| Crystal | Symmetry | System | Method | Remark | Result | experimental value |
|---|---|---|---|---|---|---|
| ScPd4As2 | P42/mnm | Pb substituting for As, 1 in 8 | LDA | doubtful: it includes the strain energy of another functional's geometry | substitutional energy 1.17 eV | - |
| Mg1 Te5 Y4 | I4/m | neutral Y_{i}, supercell of 30 atoms | HSE | - | electronic density of states near the Fermi level (within about 0.4 eV) 0.489 states/eV per atom | - |
| As2 Hf1 Ni1 | P4/nmm | (100) surface, 7.6 Å thick | HSE | - | calculated band-gap energy 0.00 eV | - |
| Ag1 As2 | P2_1/c | (001) surface, 15.4 Å thick | r²SCAN | - | average nearest-neighbor distance ⟨d_NN⟩ 2.447 Å; slab thickness d between the centres of the outermost atoms 14.88 Å; shortest nearest-neighbor distance 2.272 Å | - |
| Al1 Ga5 N4 P2 | P3 | Ge_{N} (next to 1 Al and 3 Ga), on 1 of 12 sublattice sites | GGA-PBEsol | doubtful | total magnetic moment per cell 0.370 μB; largest on-site spin moment 0.061 μB | - |
| Bi2 Sr3 | R-3c | Se_{Bi}, on 1 of 12 sublattice sites | HSE | doubtful | total magnetic moment per cell 0.500 μB; largest on-site spin moment 0.013 μB | - |
| C3 Ge3 Si5 Sn1 | Pmm2 | - | GFN1-xTB (tight binding) | - | electronic density of states near the Fermi level (within about 0.4 eV) 0.107 states/eV per atom | - |
| Ba2CdB2O6 | C2/m | (100) surface, 4.2 Å film | GGA-PBEsol | - | VBM depth below vacuum 3.85 eV | - |
| CdHg3Te4 | R3m | neutral Cd-on-Hg antisite (site 3 of 3), 32-atom cell | GGA-PBEsol | - | calculated occupied-unoccupied gap 0.000 eV | - |
| B1 C3 K2 N3 | Fdd2 | - | HSE | - | unit-cell parameter a 10.82 Å; unit-cell parameter b 13.49 Å; lattice parameter c 9.030 Å | - |
| Mo1 Se8 Ta2 W1 | P1 | - | r2SCAN+rVV10 | doubtful: the cells may differ in a second way, such as a distortion that only some of them made, so their differences needn't come from the stated change | electronic density of states near the Fermi level (within about 0.4 eV) 0.455 states/eV per atom | - |
| cubic perovskite SrTiO3 | - | Pd_{Ti}, on 1 of 8 sublattice sites | GGA-PBEsol | - | calculated largest spacing between adjacent energy levels near the Fermi level 1.105 eV; calculated occupied-unoccupied gap 1.105 eV | undoped SrTiO3 (cubic perovskite, Pm-3m): band gap 3.2 eV |
| Hf3Ti2Se9Te | P3m1 | neutral Ti vacancy (next to 6 Se), 45-atom cell | SG4 | - | electronic density of states near the Fermi level (within about 0.4 eV) 0.249 states/eV per atom | - |
| Ti4InBiN2 | P-6m2 | (11-20) surface, 8.0 Å film | N12 | - | electronic density of states near the Fermi level (within about 0.2 eV) 0.731 states/eV per atom | - |
| Gd3 O7 Sb1 | Cmcm | - | GGA-PBEsol | - | largest on-site spin moment 6.869 μB | - |
| Ag4 Hg3 Se9 Sn2 | P1 | In_{Hg} (site 1 of 3), on 1 of 6 sublattice sites | GGA-PBEsol | - | unit-cell parameter a 7.387 Å; unit-cell parameter b 7.383 Å; lattice parameter c 10.53 Å; mean distance between the dopant and its 4 nearest neighbours 2.615 Å; relative change in mean atomic volume 0.484 % | - |
| Li1 O1 Rb1 | Pnma | - | N12-SX | - | calculated min. direct gap 4.017 eV | - |
| L12 Pt3Sn | Pm-3m | Pd substituting for Sn, 1 in 8 | r²SCAN | - | electronic density of states near the Fermi level (within about 0.4 eV) 0.584 states/eV per atom | - |
| Fe3 Si1 Zr2 | P6_3/mmc | (10-10) surface, 12.8 Å thick | r²SCAN | - | net spin moment 0.89 Bohr magnetons per atom | - |
| Cs8 S2 Se1 Te1 | C2/m | - | GGA-PBEsol | doubtful: it relaxed to a cell whose proportions differ from the given one's by over 8% | ΔH_f -1.06 eV atom⁻¹ | - |
| Cu2 Sc3 Zn1 | P-3m1 | neutral Zn_{Cu} (site 1 of 3), 36 atoms per supercell, pure elements as reference | HSE | doubtful: it includes the strain energy of another functional's geometry | E_form -0.15 eV | - |
| Bi2 Pd1 Y6 | P-62m | - | GGA-PBEsol | - | ΔH_f -0.66 eV atom⁻¹ | - |
| Ag3 Pd5 | Imm2 | - | r²SCAN | - | mean interatomic distance between palladium and its 12 nearest neighbouring atoms 2.810 Å | - |
| Al1 Pd1 | P2_13 | Mg_{Pd}, on 1 of 16 sublattice sites | r²SCAN | - | electronic density of states near the Fermi level (within about 0.4 eV) 0.173 states/eV per atom | - |
| Mo4 Rh5 Zn1 | P4/mmm | (110) surface, 7.7 Å thick | HSEsol | doubtful: it includes the strain energy of another functional's geometry | surface energy per unit area 3.10 J/m2 | - |
| As3 Ga1 In3 P1 | Cm | (010) surface, 6.3 Å thick | HSE | - | calculated min. direct gap 1.360 eV | - |
| Cd5 S4 Se2 Zn1 | Pmm2 | - | vdW-DF | - | ΔH_f -0.82 eV atom⁻¹ | - |
| Ga2 Rh2 Y1 | P4/nmm | (100) surface, 8.4 Å thick | HISS | doubtful: it includes the strain energy of another functional's geometry | surface energy per unit area 1.54 J/m2 | - |
| Ga3 U1 | Pm-3m | Pb_{Ga}, on 1 of 24 sublattice sites | PET-OMat-S (machine-learned potential) | - | substitutional energy 0.81 eV | - |
| Au1 Cu5 | P-62m | (10-10) surface, 15.6 Å thick | GGA-PBEsol | - | calculated band-gap energy 0.00 eV | - |
| Ag1 Cu2 Pt9 | P4/mmm | - | r2SCAN+SOC | - | electronic density of states near the Fermi level (within about 0.4 eV) 0.839 states/eV per atom | - |
| Au1 Pd2 Se3 | P-3m1 | Bi_{Au}, on 1 of 6 sublattice sites | PET-OMAD-S (machine-learned potential) | - | substitutional energy -1.07 eV | - |